Calculated properties

## Ni2ZnGa (P4/mmm)
r²SCAN results
shear modulus: 40 GPa
elastic modulus (E): 111 GPa

## Tm7P3S6 (P-31m, No. 162)
r²SCAN+rVV10 results
shear modulus: 48 GPa
elastic modulus (E): 118 GPa

## AcWO4 (Cmcm)
r²SCAN results
shear modulus: 72 GPa
elastic modulus (E): 182 GPa

## Ba3Au3C16 (Pmm2, No. 25)
r²SCAN+rVV10 results
shear modulus: 64 GPa
elastic modulus (E): 158 GPa

## Pb2Ta2O7 (C2/c, No. 15)
r²SCAN+rVV10 results
shear modulus: 52 GPa
elastic modulus (E): 132 GPa

## RhCu3H (P3m1, No. 156)
r²SCAN results
shear modulus: 64 GPa
elastic modulus (E): 170 GPa

## InAl2P3 (Cc, No. 9)
r²SCAN results
shear modulus: 45 GPa
elastic modulus (E): 115 GPa

## NiBi (Pmma, No. 51)
r²SCAN+rVV10 results
shear modulus: 25 GPa
elastic modulus (E): 67 GPa

## pyrochlore Tl2Ir2O7
r²SCAN results
shear modulus: 87 GPa
elastic modulus (E): 225 GPa

## KCuS (Pnma)
r²SCAN results
shear modulus: 5 GPa
elastic modulus (E): 14 GPa

## LiFeIr3Al (P3m1, No. 156)
r²SCAN results
shear modulus: 123 GPa
elastic modulus (E): 311 GPa

## Ba2Mg4Pt2Cu7 (R-3m, No. 166)
r²SCAN results
shear modulus: 26 GPa
elastic modulus (E): 66 GPa